Computed values

amorphous oxide of Ga and Zn in the atomic ratio 5:1, Ga atom (bonded to 5 O; 3.80 Å from the defect) at interstitial H (charge -1; as H on metal; nearest metals Ga at 1.7 Å, Ga at 1.9 Å, Ga at 2.7 Å, Ga at 3.3 Å and Ga at 3.4 Å)
functional: LAK on r2SCAN geometries
remark: such values missed their lab check; a learned potential made the glass; usually not the lowest form at this charge
quadrupole coupling C_Q of ⁷¹Ga: -23.6 MHz

amorphous oxide of In and Ga in the atomic ratio 1:5, Ga atom (bonded to 4 O; 3.86 Å from the defect) at an O vacancy (charge 0; the missing O was bonded to 3 Ga; nearest metals Ga at 1.9 Å, Ga at 2.2 Å, Ga at 2.4 Å, Ga at 2.6 Å and Ga at 3.9 Å)
functional: HSE06 on r2SCAN geometries
remark: such values missed their lab check; a learned potential made the glass
quadrupole coupling C_Q of ⁷¹Ga: 21.4 MHz

amorphous oxide of Ga and Zn in the atomic ratio 1:1, Ga atom (bonded to 4 O; 3.96 Å from the defect) at interstitial H (charge -1; as H on metal; nearest metals Zn at 1.6 Å, Zn at 2.0 Å, Zn at 3.2 Å, Ga at 3.2 Å and Zn at 3.5 Å)
functional: LAK on r2SCAN geometries
remark: such values missed their lab check; a learned potential made the glass; usually not the lowest form at this charge
quadrupole coupling C_Q of ⁷¹Ga: -21.7 MHz

amorphous In-Ga-Zn oxide (In:Ga:Zn = 2:3:1), Ga atom (bonded to 4 O at 1.78 to 1.89 Å), defect-free, quenched sample 5
functional: r2SCAN meta-GGA
remark: such values missed their lab check; a learned potential made the glass
quadrupole coupling C_Q of ⁷¹Ga: -19.6 MHz
field-gradient asymmetry η: 0.70

amorphous oxide of Ga and Zn in the atomic ratio 2:1, Ga atom (bonded to 5 O; to 4 O without the defect; 2.34 Å from the defect) at an O vacancy (charge +2; the missing O was bonded to 2 Ga and 1 Zn; nearest metals Ga at 2.3 Å, Ga at 2.5 Å, Ga at 2.6 Å, Zn at 3.1 Å and Ga at 3.4 Å)
functional: r2SCAN meta-GGA
remark: such values missed their lab check; a learned potential made the glass
quadrupole coupling C_Q of ⁷¹Ga: -24.3 MHz
field-gradient asymmetry η: 0.83

amorphous oxide of In and Ga in the atomic ratio 1:2, Ga atom (bonded to 4 O at 1.80 to 1.89 Å), defect-free, quenched sample 4
functional: HSE06 on r2SCAN geometries
remark: such values missed their lab check; a learned potential made the glass; the sign means little, as η is near 1
quadrupole coupling C_Q of ⁷¹Ga: 19.5 MHz

In-Ga-Zn oxide (amorphous, 1:4:1 metal atomic ratio), Ga atom (bonded to 4 O; 3.24 Å from the defect) at interstitial H (charge -1; as H on metal; nearest metals Ga at 1.6 Å, Zn at 1.8 Å, Ga at 2.8 Å, Ga at 2.9 Å and In at 3.1 Å)
functional: r2SCAN meta-GGA
remark: such values missed their lab check; a learned potential made the glass; usually not the lowest form at this charge; includes a lasting rearrangement of the glass; the sign means little, as η is near 1
quadrupole coupling C_Q of ⁷¹Ga: 12.8 MHz
field-gradient asymmetry η: 0.91

amorphous-phase Ga2O3, Ga atom (bonded to 4 O; 3.87 Å from the defect) at interstitial H (charge -1; as H on metal; nearest metals Ga at 1.6 Å, Ga at 1.9 Å, Ga at 2.9 Å, Ga at 3.0 Å and Ga at 3.4 Å)
functional: LAK on r2SCAN geometries
remark: such values missed their lab check; a learned potential made the glass; usually not the lowest form at this charge; includes a lasting rearrangement of the glass
quadrupole coupling C_Q of ⁷¹Ga: -14.3 MHz